DFT results

gas-phase dissociative ionization e⁻ + Mo(CO)5(PMe3) → Mo(CO)4(PMe3) + CO⁺ + 2 e⁻
functional: r2SCAN-D4//ωB97X-D3(BJ)
remark: not checked against measurements
thermochemical onset at 0 K: 15.65 eV

Ca/O co-doped Al₀.₆₇Sc₀.₃₃N (2.08% Ca on metal sites, 2.08% O on anion sites) constrained to the flat-layered hexagonal geometry, cell and ions relaxed to zero stress, single Al₃₁Sc₁₆CaN₄₇O SQS cell
functional: r2SCAN+rVV10
remark: not checked against measurements
a-axis lattice constant: 3.441 Å
lattice parameter c: 4.298 Å

Au in Fm-3m, interstitial H, under 1 bar of H2, if no compound forms
functional: PBEsol on rescaled r2SCAN geometries
log10 of the hydrogen solubility (atoms per host atom) at 100 °C: -11.9
log10 of the hydrogen solubility (atoms per host atom) at 400 °C: -7.7
log10 of the hydrogen solubility (atoms per host atom) at 800 °C: -5.6

Hf₀.₅Zr₀.₅O₂ in the polar orthorhombic Pca2_1 structure with La replacing 12.5% and Si replacing 6.25% of the cations, charge-balanced by vacancies on 3.12% of the O sites, mechanically free, single Hf₁₃Zr₁₃La₄Si₂O₆₂ SQS, monodomain, long axis as 1, polarization as 3, sign of P taken from the fluorite reference
functional: r2SCAN
remark: not checked against measurements; the polar phase is strongly distorted; functionals disagree widely
d33 piezoelectric coefficient: 3.7 pm/V
effective piezoelectric coefficient d33,f of a clamped film along c: 1.05 pm/V

structurally distorted (100)-oriented cubic TaN with a bare surface, surface Ta atom (bonded to 5 N, and to C of the adsorbate; 0.6 Å below the adsorbate-free surface's top heavy atom; one of 2 alike) beside intact adsorbed acetylacetone (enol), surface concentration Γ = 0.65 nm⁻²
functional: r2SCAN ΔSCF on r2SCAN+rVV10 geometries
remark: its lab check passed, but had no case like this; the thin slab distorts; the surface is metastable, as it has a lower form; the slab is probably too thin, so it may be 0.4 eV off; at best metastable, as a reacted form is lower
E_B(Ta 4f7/2) − E_B(substrate Ta 4f7/2): -0.20 eV
Ta 4f7/2 XPS shift due to initial-state effects, measured from the substrate's own peak: -0.30 eV
Ta 4f7/2 final-state shift vs. the substrate line: 0.10 eV

H-covered Si₀.₅Ge₀.₅(100)-(2×1) in which both atoms of every dimer carry one H each, reaction Ge-H* + HfCl4 → Ge-HfCl3* + HCl, supercell area 1.22 nm², p_gas = 10 Pa
functional: transition-state theory on HSE06-D3(BJ)//r2SCAN+rVV10
remark: r2SCAN+rVV10 missed its lab check on sticking probabilities; one random arrangement of the alloy; with estimated vibrations
log10 of the site-normalized net reaction rate in s⁻¹ at 150 °C, with competing channels neglected: -8.1
log10 of the site-normalized net reaction rate in s⁻¹ at 250 °C, with competing channels neglected: -6.4
log10 of the site-normalized net reaction rate in s⁻¹ at 350 °C, with competing channels neglected: -5.3
log10 of the site-normalized net reaction rate in s⁻¹ at 450 °C, with competing channels neglected: -4.4

zinc-blende AlP in F-43m, interstitial Ti
functional: r2SCAN
net atomic charge of Ti from Bader analysis, defect charge state +4: 1.55 e
net atomic charge of Ti from Bader analysis, defect charge state +3: 1.42 e
net atomic charge of Ti from Bader analysis, defect charge state +2: 1.18 e
net atomic charge of Ti from Bader analysis, defect charge state +1: 0.95 e

substitutional chlorine impurity (Cl_O) in amorphous In-Ga-Zn-O of composition In:Ga:Zn = 10:1:1, oxygen position formerly bound to four indium atoms at 2.15, 2.15, 2.21 and 2.21 Å, Fermi level at the bottom of the conduction band, relative to half a molecule each of Cl₂ and O₂
functional: HSE06 (relaxed in HSE06)
remark: a learned potential made the glass; not checked against measurements; one site in one model
ΔE_f (charge +1): 2.71 eV

InGaZnO₄ (space group R3m) with 4% Sn substitution on the Ga sublattice (4.9×10²⁰ cm⁻³), non-SOC calculation, crystal with distinct Ga and Zn layers, ordered array of charge-neutral dopants, undoped lattice constants from r2SCAN
functional: LAK on r2SCAN geometries
remark: the same calculation in HSE06 missed its lab check
computed E_g(charged) − E_g(neutral) for the undoped host with as many extra electrons in jellium: 0.006 eV
increase in the optical gap ΔE_g,opt (undoped host, equal electron density in jellium): 0.773 eV
m*_e,opt of the undoped host at matched carrier density with jellium compensation: 0.359 m_0
unscreened plasma frequency of the undoped host with the same number of electrons in a jellium background: 1.37 eV

amorphous Si₃N₄ with 4.3×10¹⁴ cm⁻² NH₂ and 4.3×10¹⁴ cm⁻² NH, bis(ethylbenzene)molybdenum adsorbed on a full inhibitor layer of acetic acid (bound by AcOH + NH2* → C2H3O2* + NH3; 4.3 per nm²), supercell area 1.16 nm², p_gas = 10 Pa
functional: transition-state theory on HSE06-D3(BJ)//r2SCAN+rVV10
remark: not checked against measurements; crowded by its periodic images; one patch of a glass that a learned potential made; the slab has a lower form; with estimated vibrations
log10 θ_eq of the intact molecule at 250 °C, neglecting reactions: -5.8

4H-silicon carbide, gold substituting for silicon, at the h site of Si, total magnetic moment 3 μ_B for q = 0 and 2 μ_B for q = -1
functional: HSE06
remark: such values missed their lab check
Franck–Condon relaxation energy in charge state 0 after a vertical transition from charge state -1: 0.26 eV
Huang–Rhys factor on the q = 0 potential energy surface, starting from the q = -1 structure: 5.7
effective phonon energy at charge 0, 0/-1 configuration coordinate: 35 meV
Franck–Condon relaxation energy in charge state -1 after a vertical transition from charge state 0: 0.26 eV
Huang–Rhys factor on the q = -1 potential energy surface, starting from the q = 0 structure: 5.6
effective phonon energy at charge -1, 0/-1 configuration coordinate: 36 meV

interstitial H near the monoclinic ZrO₂(001)/amorphous SiO₂ interface, distance to interface 1 = 0.9 Å, in a-SiO₂, CN(O) = 1 at q = +1, CN(Si) = 1 at q = -1
functional: HISS
remark: one site in one model; one charge is only metastable; the H stays a proton, with its electrons on the stack's own atoms; its depth differs with its charge; the same calculation in HSE06 missed its lab check
E(+1/0) − E_v, m-ZrO₂: 6.25 eV

B/P co-doped amorphous silica (3 B and 2 P per 14 Si, Si₂₈B₆P₄O₇₅ supercell), one HF molecule, diffusion bottleneck in a single cell, its center 2.22 Å from the closest atom of the guest-free glass, closest contact d(H–O) = 2.35 Å
functional: transition-state theory on r2SCAN+rVV10
remark: not checked against measurements; the glass is a bond-switching model; may hold only below about 10^1 Pa; for the intact gas, which may also react with the glass; uncertain by an order of magnitude or more; a real film may be far more permeable
cell-specific log10 permeability (mol/(m s Pa), dilute gas, T = 25 °C): -11.6

reaction Cu(hfac)2* → Cu(hfac)* + hfac* on Al-terminated θ-CuAl2(001) precovered with 3.8 CH3 per nm², 1.83 nm² cell, hfac: hexafluoroacetylacetonate
functional: RPBE//rev-vdW-DF2
remark: the surface itself rearranges; it may split as it lands; the saddle has no imaginary mode on a rigid slab; the search may have missed a lower arrangement of the layer
activation energy (E_a) relative to the adsorbed reactant state: 0.15 eV

surface reaction cyclo[C(CH₂CH₃)CH(O)CHCHCHCH](ads) → cyclo[C(CH₂CH₂)CH(O)CHCHCHCH](ads) + H(ads) on Ru(101̄5)
functional: rev-vdW-DF2
remark: this method missed its lab check
activation energy (E_a) relative to the adsorbed reactant state: 0.44 eV

α-quartz silica in No. 154, interstitial hydrogen paired with fluorine substituting for oxygen, ground-state configuration in each charge state
functional: r2SCAN
remark: the pair may not be bound; not checked against measurements
lowest eigenvalue of the elastic dipole tensor in charge state +2, with the Fermi level at the VBM (positive for lattice expansion): -4.1 eV
middle of the three eigenvalues of the elastic dipole P, charge state q = +2, Fermi level pinned at the VBM, P > 0 for expansion: -3.1 eV
most positive principal value of the elastic dipole tensor for charge state +2, Fermi level pinned at the VBM (positive for an expansive defect): 2.9 eV